DFT results

periodic (110) heterostructure of alternating B1-phase MgO and CaO layers, 1/1 cation-plane stacking, stress-free, P4/mmm, pseudocubic a ≤ b by PBEsol on r2SCAN+rVV10 geometries (remark: not checked against measurements) → site-averaged aa component of the Mg Born effective charge tensor 2.08 e, average Born dynamical charge of Mg along b 2.08 e, average c-axis Born charge of magnesium 2.14 e, site-averaged aa component of the Ca Born effective charge tensor 2.36 e, average Born dynamical charge of Ca along b 2.36 e, average c-axis Born charge of calcium 2.27 e
gas-phase reaction AlEt3 + H2O → AlEt2(OH) + C2H6 by transition-state theory on PBE0-D3(BJ) (remark: not checked against measurements; the reactants first form a complex; the barrier from the reactants' complex may be much higher) → log10 of the pseudo-first-order rate coefficient (s⁻¹) at 200 °C under 100 Pa of the co-reactant 4.6, log10 of the pseudo-first-order rate coefficient (s⁻¹) at 300 °C under 100 Pa of the co-reactant 4.2, log10 of the pseudo-first-order rate coefficient (s⁻¹) at 400 °C under 100 Pa of the co-reactant 4.0
clean Ru(0001) surface, tricarbonyl(trimethylenemethane)ruthenium adsorbed on a full inhibitor layer of thiophene (bound by thiophene → C4H4S*; 2.5 per nm²), less one molecule per cell,, in-plane cell area 1.57 nm² by transition-state theory on rev-vdW-DF2//r2SCAN+rVV10 (remark: not checked against measurements; it binds more strongly between the inhibitors; with estimated vibrations) → Arrhenius activation energy for molecular desorption (250 °C) 0.56 eV, common logarithm of k_des in s⁻¹ for the molecularly adsorbed species leaving intact at 150 °C 10.9, common logarithm of k_des in s⁻¹ for the molecularly adsorbed species leaving intact at 250 °C 12.2, common logarithm of k_des in s⁻¹ for the molecularly adsorbed species leaving intact at 350 °C 13.0
quartz (SiO2) (space group P3221), substitutional C impurity at the Si site (CSi), charge 0, C2 symmetry, local vibrational mode: the highest of 6, in a phonon gap by r2SCAN meta-GGA → fractional contribution of the defect's carbon atom to the kinetic energy of the mode 0.41, kinetic energy distribution (KED) fraction for one oxygen atom in the vicinity of the defect 0.11, proportion of the vibrational mode's kinetic energy carried by an O neighbour 1.38 Å away from the C of the defect (greater share of 2 such neighbours) 0.08, proportion of the vibrational mode's kinetic energy carried by an O neighbour 1.38 Å away from the C of the defect (lesser share of 2 such neighbours) 0.08, polar angle θ of the displacement relative to c (defect C) 61 °
clean W(110) surface, pentakis(dimethylamido)tantalum adsorbed on a full inhibitor layer of (dimethylamino)trimethylsilane (bound by SiMe3(NMe2) → SiC5H14N* + ½ H2; 2.0 per nm²), less one molecule per cell,, in-plane cell area 1.48 nm² by r2SCAN+rVV10 (remark: its electronic state is in doubt) → shortest distance from the molecule's H to the surface's W 2.27 Å, precursor Ta height above the top non-hydrogen atom of the undisturbed layer 0.6 Å, net charge of the adsorbed molecule by Bader charge analysis -0.06 e
amorphous In-Zn oxide (In:Zn = 1:3), O atom (of a hydroxyl; neighbours Zn at 2.09 Å (which has 4 O), In at 2.24 Å (6 O), In at 2.26 Å (6 O); H at 0.976 Å; 0.98 Å from the defect) at interstitial H (charge -1; as a hydroxyl; nearest metals Zn at 2.2 Å, Zn at 2.3 Å, In at 2.5 Å, In at 2.6 Å and In at 2.6 Å) by r2SCAN meta-GGA (remark: not checked against measurements; a learned potential made the glass; it may ionize in a larger cell; metals trap two of the electrons, and in HSE06 such forms are almost never as stable as charge +1; includes a lasting rearrangement of the glass; without the cell's charged background, about 0.2 eV higher per unit of positive charge; with the core hole its sign may differ) → initial-state ΔBE(O 1s) vs. the O mean in the defect-free film 0.22 eV, initial-state contribution to the O 1s binding energy shift, referenced to the same atom with no defect present 0.72 eV
gaseous MgEt2, name: diethylmagnesium by binary-encounter-Bethe (BEB) theory on Hartree-Fock orbitals with an ωB97M-V threshold (remark: not checked against measurements) → Maxwellian electron-impact ionization rate coefficient at Te = 2 eV 7e-16 m³/s, Maxwellian electron-impact ionization rate coefficient at Te = 3 eV 4.5e-15 m³/s, Maxwellian electron-impact ionization rate coefficient at Te = 5 eV 2.5e-14 m³/s, Maxwellian electron-impact ionization rate coefficient at Te = 10 eV 1.2e-13 m³/s
near-interface H interstitial at coherently strained Al0.25Ga0.75N on GaN(0001), 2.7 Å into the GaN from interface 1, the Ga face, (0001), of GaN against Al0.25Ga0.75N, bonded to 1 N at charge +1, bonded to 3 Ga at charge -1, Fermi level at the VBM of GaN, against H2 molecules by HISS (remark: one site in one model; its depth differs with its charge; not checked against measurements) → formation energy (q = +1) -1.17 eV
bilayer of MoSSe (Se-Mo-S from the bottom) on MoSSe (S-Mo-Se from the bottom) with its upper layer shifted 5/6 of the cell's long diagonal from AbA AcA stacking, sites lettered from the bottom, anions in capitals, AbA BaB is at 1/3 by r2SCAN+rVV10 (remark: not checked against measurements) → E − E(AbA BaB) 48.41 meV per unit cell, interlayer distance between facing atomic planes 3.649 Å
wurtzite Al0.83Sc0.17N doped with 4.17% Y on the cation sites, fully relaxed, single Al38Sc8Y2N48 SQS by r2SCAN meta-GGA (remark: not checked against measurements) → unit-cell parameter a 3.212 Å, lattice parameter c 5.043 Å
c-Ge (Fd-3m) containing 1.4×10²¹ Sn atoms per cm³ on lattice sites (3.12 at.%), neutral dopants on a regular lattice, r2SCAN cell of the dopant-free crystal, SOC off, L valley used for the CBM by TASK on r2SCAN geometries (remark: not checked against measurements) → root-mean-square matrix element for electron scattering by dopants, multiplied by the cell volume, at wavevector transfer 1.11 Å⁻¹ and 0.03 eV from the band edge 36 eV Å³
Ta at the symmetric Σ9 (221)[1-10] tilt GB in Mo (bcc), with 1.12 solute atoms per square nanometre by r2SCAN meta-GGA (remark: this method missed its lab check) → impurity segregation energy at its preferred segregation site, relative to its preferred site in bulk molybdenum (negative if bound) -0.37 eV